Calculated properties

We ran r2SCAN molecular dynamics on the recoil ejection of F from the surface of pristine Si(100) in the p(2×2) buckled-dimer reconstruction after an uptake of 5.1 HF nm⁻² (kick along the outward normal to the F atom, which has 1 F-Si bond to the surface and is outermost, 1.18 nm² cell at 0 K, one trajectory after a recoil of 7.753 eV) and found that its maximum restoring force F$_{max}$ on F is 4.12 eV/Å, its outward normal displacement of F at peak force is 0.54 Å, its trajectory angle to the surface normal upon detachment of the fluorine is 27 °, its parallel kinetic energy E$_∥$ of F on clearing the surface is 0.19 eV, its slab kinetic energy as the F atom clears the surface is 0.55 eV and its maximum slab-atom displacement d$_{max}$ as the F clears the surface is 0.69 Å.
When the recoil ejection of F from the surface of initially bare TiN(100), then modified (added F: 16.8 per nm²) (kick along the outward normal to the F atom, which has 1 F-Ti bond to the surface and is outermost, 0.71 nm² cell at 0 K, one trajectory after a recoil of 6.123 eV) is calculated with r2SCAN molecular dynamics (remark: the fragment may still share charge with the slab where its flight was stopped), the maximum restoring force F$_{max}$ on F is 3.56 eV/Å, the outward normal displacement of F at peak force is 0.53 Å, the trajectory angle to the surface normal upon detachment of the fluorine is 0 °, the parallel kinetic energy E$_∥$ of F on clearing the surface is 0.00 eV, the slab kinetic energy as the F atom clears the surface is 0.38 eV and the maximum slab-atom displacement d$_{max}$ as the F clears the surface is 0.15 Å.